| Crystal | Symmetry | System | Method | Remark | Result |
|---|---|---|---|---|---|
| Sr2IrZn | R3m | - | DFT (PBEsol) | doubtful | mean Fermi velocity 3.937 10⁵ m/s |
| NiAs-type VP | P63/mmc | started as NiAs type | MS2 | doubtful | mean Fermi velocity 2.311 10⁵ m/s |
| MgGa2 | P6/mmm | - | r2SCAN meta-GGA | doubtful | mean Fermi velocity 12.83 10⁵ m/s |
| NbAgGa2 | P4/mmm | - | SCAN | doubtful | mean Fermi velocity 6.557 10⁵ m/s |
| Ni2CuGa | P4/mmm | - | r2SCAN meta-GGA | doubtful | mean Fermi velocity 3.980 10⁵ m/s |
| WMo | Fd-3m | - | r2SCAN meta-GGA | doubtful | mean Fermi velocity 4.961 10⁵ m/s |
| TaAgGa2 | P4/mmm | - | r2SCAN meta-GGA | doubtful | mean Fermi velocity 7.048 10⁵ m/s |
| AgInTe2 | P3m1 | - | DFT-LDA | doubtful | mean Fermi velocity 2.787 10⁵ m/s |
| MgCuAl | I4mm | in the unit cell of MgZnAl | MS-B86bl | doubtful | mean Fermi velocity 9.847 10⁵ m/s |
| Si3Sn | Pm-3m | - | r2SCAN meta-GGA | - | mean Fermi velocity 11.21 10⁵ m/s; Drude plasma energy (mean over directions) 13.25 eV; resistivity times mean free path, ρλ (mean over directions) 4.719 10⁻¹⁶ Ω m² |
| MgCd2Sn | P4/mmm | - | HSE06 hybrid DFT | doubtful | mean Fermi velocity 13.14 10⁵ m/s |
| L12 Ni3Pd | - | - | DFT (PBEsol) | doubtful | mean Fermi velocity 2.371 10⁵ m/s |
| Rh | P63/mmc | - | TM | - | mean Fermi velocity 4.109 10⁵ m/s |
| MgY2Rh | P4/mmm | - | HISS | doubtful | mean Fermi velocity 3.531 10⁵ m/s |
| ScIn2Al | P4/mmm | in the unit cell of YIn2Al | DFT (PBEsol) | doubtful | mean Fermi velocity 5.635 10⁵ m/s |
| hcp Cd | - | uniaxial [11-20] strain of -1.5% | HSE06 hybrid DFT | doubtful | mean Fermi velocity 12.70 10⁵ m/s |
| W2RuNi | Pmm2 | uniaxial [001] strain of +2% | r2SCAN-L | - | mean Fermi velocity 3.316 10⁵ m/s; energy relative to the unstrained cell 4.920 meV/atom; uniaxial stress, positive in tension 5.864 GPa |
| NiPt | Pm-3m | - | HSE06 hybrid DFT | doubtful | mean Fermi velocity 4.554 10⁵ m/s |
| HfCu2Zn | P4/mmm | - | r2SCAN+SOC | doubtful | mean Fermi velocity 4.145 10⁵ m/s |
| L1₂-ordered Pt3Ag | - | +1.6% [001] uniaxial strain, lateral dimensions fixed | LAK | - | mean Fermi velocity 3.993 10⁵ m/s; energy relative to the unstrained cell 2.641 meV/atom; uniaxial stress, positive in tension 2.998 GPa |
| CoW | Pm-3m | in the unit cell of CoFe | r2SCAN meta-GGA | doubtful | mean Fermi velocity 5.625 10⁵ m/s |
| CrB-type ZrAl | - | - | r2SCAN meta-GGA | doubtful | mean Fermi velocity 4.574 10⁵ m/s |
| L12 PtPd3 | - | (001) in-plane biaxial strain of -2% | SCAN | doubtful | mean Fermi velocity 2.725 10⁵ m/s |
| Ba2PdCu | R3m | - | TASK | doubtful | mean Fermi velocity 4.260 10⁵ m/s |
| Ba3Y | Pmm2 | - | r2SCAN meta-GGA | doubtful | mean Fermi velocity 2.064 10⁵ m/s |
| CaGe | Cmcm | +3% equibiaxial strain in (001), other strain components zero | DFT (PBEsol) | doubtful | mean Fermi velocity 3.803 10⁵ m/s |
| NbS | P63/mmc | wurtzite input cell | r2SCAN meta-GGA | - | mean Fermi velocity 3.732 10⁵ m/s; Drude plasma energy (mean over directions) 5.678 eV; Drude plasma energy (in the basal plane) 4.713 eV; Drude plasma energy (along c) 7.230 eV; resistivity times mean free path, ρλ (mean over directions) 8.007 10⁻¹⁶ Ω m²; resistivity times mean free path, ρλ (in the basal plane) 10.45 10⁻¹⁶ Ω m² |
| Ti2Rh | I4/mmm | - | DFT (PBEsol) | - | mean Fermi velocity 4.055 10⁵ m/s |
| In2AuAg | Fm-3m | - | DFT-LDA | doubtful | mean Fermi velocity 12.01 10⁵ m/s |
| Tl2Se | P-3m1 | on the lattice of In2Se | PBEsol+SOC | doubtful | mean Fermi velocity 7.942 10⁵ m/s |
| MoInZn2 | P4/mmm | - | HSE06 hybrid DFT | doubtful | mean Fermi velocity 6.067 10⁵ m/s |
| Ag3Cu | P4/mmm | - | DFT (PBEsol) | doubtful | mean Fermi velocity 10.16 10⁵ m/s |